Computed values

Formula, Symmetry, Case, Method, Atomic volume [Å³ per atom]
monoclinic ScGaGeTe, P2_1/m, "SL with (m, n) = (2, 2)", PET-OMat-S (machine-learned potential), 25
tetragonal Nb-W-Al compound NbW2Al, P4/mmm, -, HSE06, 16
rhombohedral Bi4TeSeS, R3m, "SL with (m, n) = (1, 1)", r2SCAN+D3(BJ), 31
trigonal Mo-W-Al compound MoWAl10, P321, "SL with (m, n) = (2, 2)", mBEEF, 15
Co4Ag, R-3m, -, PBEsol, 12
tetragonal La-Mg-Ag-Pb compound La4MgAgPb2, P4/mmm, "SL with (m, n) = (1, 1)", PET-MAD-S 1.6 (machine-learned potential), 31
orthorhombic Y-Au-Zn compound Y2AuZn, Pmma, -, MACE-MPA-0 (machine-learned potential), 23
LaScAl2O6, P4/mmm, 1 + 1 superlattice, MACE-MPA-0 (machine-learned potential), 10
monoclinic Sr-Ni-Sn compound SrNiSn, C2/m, -, PBEsol, 24
monoclinic Ti-Rh compound TiRh2, C2/m, -, HSE06, 14
orthorhombic ZnGa2Se2S2, Cmm2, "SL with (m, n) = (1, 1)", HSE06, 23
TaTi, P-3m1, 2 + 2 superlattice, vdW-DF-C09, 17